DFT results

DFT (PBE) gives Ge3Si2C7 (space group Cm) (+2.4% biaxial strain in the (100) plane, other dimensions held) a mean NN distance of 1.737 Å, a distance from germanium to the closest atom in its first coordination shell of 1.932 Å and a longest center-to-vertex distance in the Ge coordination polyhedron of 2.727 Å. DFT (PBE) predicts that GaW4Se8 (space group F-43m) (fixed W4GaS8 cell) has a mean NN distance of 2.406 Å and a d_avg (Se site to first-shell neighbours) of 2.504 Å. DFT (PBEsol) gives a nanosheet of PbZrPBr (in-plane strain: +0.8%, biaxial) a mean NN distance of 2.657 Å, a separation of the outermost nuclei along the surface normal of 7.415 Å, a distance from lead to the closest atom in its first coordination shell of 2.652 Å and a longest center-to-vertex distance in the Pb coordination polyhedron of 2.652 Å. DFT (PBEsol) predicts that B5N3P2 (space group R3m) (fixed B5N3As2 cell) has a mean NN distance of 1.685 Å and a mean bond length between the P site and its 4 nearest neighbours of 1.902 Å. rev-vdW-DF2 predicts that WSeTe (space group P-6m2) (fixed ReSeTe cell) has a mean NN distance of 2.649 Å and a mean bond length between the W site and its 6 nearest neighbours of 2.649 Å. DFT (PBEsol) predicts that GaTlPAs (space group P3m1) (+2% uniaxial deformation along [0001], cell otherwise fixed) has a mean NN distance of 2.512 Å, a distance from phosphorus to the closest atom in its first coordination shell of 2.470 Å and a longest center-to-vertex distance in the P coordination polyhedron of 2.623 Å. DFT (PBE) gives AlSc4N5 (space group R-3m) (+3% (0001) biaxial strain, out-of-plane dimension fixed) a mean NN distance of 2.254 Å, a distance from scandium to the closest atom in its first coordination shell of 2.280 Å and a longest center-to-vertex distance in the Sc coordination polyhedron of 2.285 Å. DFT (PBEsol) gives In6P3As2Sb (space group P3m1) (-1.5% biaxial strain in the (0001) plane, other dimensions held) a mean NN distance of 2.565 Å, a distance from phosphorus to the closest atom in its first coordination shell of 2.516 Å and a longest center-to-vertex distance in the P coordination polyhedron of 2.562 Å. PBE+D3(BJ) gives InTe (space group R3m) (fixed InSe cell) a mean NN distance of 2.715 Å and a mean bond length between the Te site and its 3 nearest neighbours of 2.761 Å. PBE+D3(BJ) gives PAsO4 (space group Pnma) (-2.4% biaxial strain in the (001) plane, other dimensions held) a mean NN distance of 1.590 Å, a distance from arsenic to the closest atom in its first coordination shell of 1.829 Å and a longest center-to-vertex distance in the As coordination polyhedron of 1.836 Å. DFT (PBEsol) gives a nanosheet of ReMoTe4 a mean NN distance of 2.693 Å, a separation of the outermost nuclei along the surface normal of 4.060 Å, a lattice constant a of 3.367 Å, a length of lattice vector b of 6.181 Å and a mean bond length between the Te site and its 3 nearest neighbours of 2.734 Å. r2SCAN meta-GGA gives InSe (space group P6_3/mmc) (fixed InTe cell) a mean NN distance of 3.134 Å and a mean bond length between the Se site and its 6 nearest neighbours of 3.134 Å.